CaAgAs (P-62m, No. 189), (0001) in-plane biaxial strain of -1.6% by DFT (PBE) (remark: without LO-TO splitting) => top zone-centre optical mode 234 1/cm
α-CaF2 by r2SCAN meta-GGA => calculated bandgap 8.0 eV; vs experiment: band gap = 12.0 eV (fluorite)
AuSbH4 (Cmmm), at 4.5 GPa by PBE+D3(BJ) => volumetric mass density 8.299 g/cm3, mean nearest-neighbour (NN) spacing 1.868 Å, Sb-site bond length averaged over the 10 nearest neighbours 2.604 Å
TiCo2Al (P4/mmm, No. 123), uniaxially strained by -1.6% along [001] by DFT-LDA (remark: without LO-TO splitting) => top zone-centre optical mode 429 1/cm
La2S2Te (I4/mmm), at 6 GPa by DFT (PBE) => hole conductivity effective mass (directional harmonic mean) 0.318 m₀
Ge3SiO8 (Immm, No. 71) by SevenNet-0 (machine-learned potential) => energy difference ΔE with respect to the Cmmm ordered configuration 3.632 meV atom⁻¹
Mo2Ir (Fm-3m, No. 225), cell parameters taken from Mo2Co by DFT (PBE) => DOS within ~0.2 eV of EF 0.741 states/eV per atom, average Fermi velocity 4.892 10⁵ m/s
Ti2CO2 (I-4m2, No. 119) by GW (G0W0@PBE) => calculated Eg^dir 1.762 eV
NaYBi (I4/mmm, No. 139), (001) in-plane biaxial strain of -1.5% by DFT (PBE) => volume per atom 29 Å³/atom
GaAlSb2 (R3m), -1.5% uniaxial strain along [0001] by HSE06@PBE => calculated Eg^dir 0.718 eV
Re2Se3Te (P3m1, No. 156) by r²SCAN+rVV10 => DOS within ~0.2 eV of EF 0.621 states/eV per atom, spin polarization near EF 34.11 %, maximum site-projected spin moment 0.892 μ_B
Ru5Rh (Pmm2, No. 25), (001) in-plane biaxial strain of +1% by DFT (PBE) => longest Ru–neighbour distance in the first coordination sphere 2.750 Å, out-of-plane strain normal to (001) -0.594 %